With r2SCAN+rVV10, we obtain for one HCl molecule in amorphous SiO2 of ordinary density, built by bond switching (at one cell's bottleneck, in a ring of 7 Si and 7 O atoms, centred 2.13 Å from the nearest atom of the undisturbed glass, closest contact H to O 1.65 Å) (remark: the glass is a bond-switching model) a jump distance of 5.5 angstrom, a maximum displacement of any glass atom between the initial and final states of the hop of 0.2 angstrom, an ETS − E(shallower site) for that single hop at coarser settings of 1.66 eV and a single-hop migration barrier from the deeper site (coarser settings) of 1.85 eV.